First-principles data

Calculations on TaCo7 [Fm-3m] with PET-OMat-S (machine-learned potential) yield a v$_{L}$ (polycrystal) of 5.251 km s⁻¹, a transverse wave speed c$_{T}$ in a polycrystalline solid of 2.857 km s⁻¹ and a Debye temperature (elastic) of 419.4 K. With DFT-PBEsol, we obtain for VGe2 [I4/mmm] a v$_{L}$ (polycrystal) of 6.289 km s⁻¹, a transverse wave speed c$_{T}$ in a polycrystalline solid of 3.866 km s⁻¹ and a Debye temperature (elastic) of 522.8 K. Calculations on CaCe$_{3}$Se$_{4}$ [Cmmm, no. 65] with DFT-PBEsol yield a v$_{L}$ (polycrystal) of 4.343 km s⁻¹, a transverse wave speed c$_{T}$ in a polycrystalline solid of 2.515 km s⁻¹ and a Debye temperature (elastic) of 283.8 K. Calculations on Mn3Cr5 [Im-3m] with PET-OMat-S (machine-learned potential) yield a v$_{L}$ (polycrystal) of 6.414 km s⁻¹, a transverse wave speed c$_{T}$ in a polycrystalline solid of 3.549 km s⁻¹ and a Debye temperature (elastic) of 525.4 K. With SevenNet-0 (machine-learned potential), we obtain for Zn4Se3S [P-43m] a v$_{L}$ (polycrystal) of 4.378 km s⁻¹, a transverse wave speed c$_{T}$ in a polycrystalline solid of 2.215 km s⁻¹ and a Debye temperature (elastic) of 260.9 K. With PET-OMat-S (machine-learned potential), we obtain for La6YSe8 [Fm-3m] a v$_{L}$ (polycrystal) of 4.107 km s⁻¹, a transverse wave speed c$_{T}$ in a polycrystalline solid of 2.265 km s⁻¹ and a Debye temperature (elastic) of 242.3 K. With PET-OMat-S (machine-learned potential), we obtain for TiCoP [F-43m] a v$_{L}$ (polycrystal) of 7.478 km s⁻¹, a transverse wave speed c$_{T}$ in a polycrystalline solid of 4.212 km s⁻¹ and a Debye temperature (elastic) of 586.5 K. In the lab, BaO (Fm-3m) shows a longitudinal speed of sound of 4.489 km/s (rock salt, 280 K, adiabatic, Hill average of single-crystal constants, ultrasonic pulse), a transverse speed of sound of 2.473 km/s (rock salt, 280 K, adiabatic, Hill average of single-crystal constants, ultrasonic pulse) and a Debye temperature of 370 K (rock salt, calorimetric, from very high temperature heat capacity). Calculations on rock-salt BaO [Fm-3m] with PET-OMAD-S (machine-learned potential) yield a v$_{L}$ (polycrystal) of 4.503 km s⁻¹, a transverse wave speed c$_{T}$ in a polycrystalline solid of 2.502 km s⁻¹ and a Debye temperature (elastic) of 301.1 K. With DFT (r2SCAN), we obtain for Fe$_{4}$CoPd$_{2}$Ni [I4/mmm, no. 139] a v$_{L}$ (polycrystal) of 5.224 km s⁻¹, a transverse wave speed c$_{T}$ in a polycrystalline solid of 2.496 km s⁻¹ and a Debye temperature (elastic) of 359.4 K. Calculations on La$_{2}$Ni$_{2}$O$_{7}$ [Fd-3m, no. 227] with PET-OMAD-S (machine-learned potential) yield a v$_{L}$ (polycrystal) of 5.596 km s⁻¹, a transverse wave speed c$_{T}$ in a polycrystalline solid of 2.649 km s⁻¹ and a Debye temperature (elastic) of 386.2 K. Calculations on Pt$_{3}$Ni$_{3}$Zn$_{2}$ [Pmmm, no. 47] with DFT (r2SCAN) yield a v$_{L}$ (polycrystal) of 4.651 km s⁻¹, a transverse wave speed c$_{T}$ in a polycrystalline solid of 2.305 km s⁻¹ and a Debye temperature (elastic) of 327.0 K. With DFT-PBEsol, we obtain for VW [Pm-3m, no. 221] a v$_{L}$ (polycrystal) of 5.130 km s⁻¹, a transverse wave speed c$_{T}$ in a polycrystalline solid of 2.291 km s⁻¹ and a Debye temperature (elastic) of 317.9 K. With PET-OMat-S (machine-learned potential), we obtain for Pt$_{7}$Si [Fm-3m, no. 225] a v$_{L}$ (polycrystal) of 3.769 km s⁻¹, a transverse wave speed c$_{T}$ in a polycrystalline solid of 1.395 km s⁻¹ and a Debye temperature (elastic) of 189.8 K. With DFT-PBEsol, we obtain for ZrPdGe [P-6m2, no. 187] a v$_{L}$ (polycrystal) of 5.327 km s⁻¹, a transverse wave speed c$_{T}$ in a polycrystalline solid of 2.825 km s⁻¹ and a Debye temperature (elastic) of 366.9 K. With MACE-MPA-0 (machine-learned potential), we obtain for Pt$_{3}$Mg$_{7}$ [Im-3m, no. 229] a v$_{L}$ (polycrystal) of 3.893 km s⁻¹, a transverse wave speed c$_{T}$ in a polycrystalline solid of 1.867 km s⁻¹ and a Debye temperature (elastic) of 229.8 K. Calculations on CrTa$_{4}$NbGe$_{6}$ [P2/m, no. 10] with DFT-PBEsol yield a v$_{L}$ (polycrystal) of 4.547 km s⁻¹, a transverse wave speed c$_{T}$ in a polycrystalline solid of 2.230 km s⁻¹ and a Debye temperature (elastic) of 288.6 K. Calculations on BeTiIrAl [F-43m, no. 216] with PET-OMat-S (machine-learned potential) yield a v$_{L}$ (polycrystal) of 5.619 km s⁻¹, a transverse wave speed c$_{T}$ in a polycrystalline solid of 2.835 km s⁻¹ and a Debye temperature (elastic) of 397.4 K. Calculations on Hf$_{3}$Al [Pm-3n, no. 223] with PET-MAD-S 1.6 (machine-learned potential) yield a v$_{L}$ (polycrystal) of 3.799 km s⁻¹, a transverse wave speed c$_{T}$ in a polycrystalline solid of 2.041 km s⁻¹ and a Debye temperature (elastic) of 247.6 K. Calculations on Sn$_{3}$ZrO [Pm-3m, no. 221] with MACE-MPA-0 (machine-learned potential) yield a v$_{L}$ (polycrystal) of 5.060 km s⁻¹, a transverse wave speed c$_{T}$ in a polycrystalline solid of 2.282 km s⁻¹ and a Debye temperature (elastic) of 279.0 K. Calculations on Sn3GeSi2 [C222] with GFN1-xTB (tight binding) yield a v$_{L}$ (polycrystal) of 4.390 km s⁻¹, a transverse wave speed c$_{T}$ in a polycrystalline solid of 2.085 km s⁻¹ and a Debye temperature (elastic) of 230.6 K. Calculations on CoAl$_{2}$ [Fm-3m, no. 225] with PET-OMat-S (machine-learned potential) yield a v$_{L}$ (polycrystal) of 6.528 km s⁻¹, a transverse wave speed c$_{T}$ in a polycrystalline solid of 3.274 km s⁻¹ and a Debye temperature (elastic) of 442.3 K. With PET-OMat-S (machine-learned potential), we obtain for PtIn$_{4}$ [Im-3m, no. 229] a v$_{L}$ (polycrystal) of 3.070 km s⁻¹, a transverse wave speed c$_{T}$ in a polycrystalline solid of 1.240 km s⁻¹ and a Debye temperature (elastic) of 140.4 K. With DFT (r2SCAN), we obtain for FeAlSn [I4mm, no. 107] a v$_{L}$ (polycrystal) of 5.327 km s⁻¹, a transverse wave speed c$_{T}$ in a polycrystalline solid of 2.889 km s⁻¹ and a Debye temperature (elastic) of 385.4 K. With DFT-PBEsol, we obtain for MnFe$_{5}$Pt$_{6}$ [Cmmm, no. 65] (at the lattice parameters of MnFe$_{5}$Ni$_{6}$) (remark: doubtful) a v$_{L}$ (polycrystal) of 6.301 km s⁻¹, a transverse wave speed c$_{T}$ in a polycrystalline solid of 3.582 km s⁻¹ and a Debye temperature (elastic) of 536.2 K.